First-principles data

With r2SCAN+rVV10, we obtain for hydroxyl-terminated monoclinic-phase HfO2(-111) carrying 2.3 singly coordinated and 2.3 bridging OH groups per nm², after 1.5 OH groups per nm² were each replaced by one Br (lateral cell area of 1.31 nm²) a pre-modification mean Bader charge of surface Hf that becomes bonded to 1 added Br of 2.72 e, an avg. Bader partial charge, surface Hf carrying 1 added Br, after modification of 2.67 e, an initial mean bond distance to back-bonded O neighbors, intact bonds, for surface Hf that takes up 1 added Br of 2.174 Å and a final mean length of surviving Hf–O back bonds at surface Hf coordinated by 1 added Br of 2.143 Å.
Calculations on pristine rutile TiO2(110) after adsorption of 1.7 HF/nm² (lateral cell area of 1.15 nm²) with r2SCAN+rVV10 (remark: a rebuilt layer, which a real surface needn't reach; sensitive to the slab's thickness) yield a pre-modification mean Bader charge of surface O that becomes bonded to 2 added H of -1.04 e and an avg. Bader partial charge, surface O carrying 2 added H, after modification of -1.21 e.
Calculations on initially bare α-quartz SiO2(0001), closed by siloxane bridges, after adsorbing 1.4 HF per nm² (1.44 nm² cell) with r2SCAN+rVV10 (remark: a rebuilt layer, which a real surface needn't reach) yield a pre-modification mean Bader charge of surface Si that becomes bonded to 1 added F of 3.35 e, an avg. Bader partial charge, surface Si carrying 1 added F, after modification of 3.37 e, an initial mean bond distance to back-bonded O neighbors, intact bonds, for surface Si that takes up 1 added F of 1.607 Å and a final mean length of surviving Si–O back bonds at surface Si coordinated by 1 added F of 1.606 Å.
Calculations on Si(110), with one H on each top Si atom, after adsorbing 4.8 HF per nm² (1.25 nm² cell) with r2SCAN+rVV10 (remark: a rebuilt layer, which a real surface needn't reach) yield an average Bader charge before modification on lifted surface Si bonded to 3 added F of 0.67 e, a ⟨q_Bader⟩ after modification, lifted surface Si bonded to 3 added F of 2.13 e, a pre-modification mean bond distance of intact back bonds to Si for lifted surface Si coordinated by 3 added F of 2.344 Å and a mean length after the modification step of the back bonds to silicon that remain intact, at a lifted surface silicon atom bonded to 3 of the added fluorine atoms of 2.330 Å.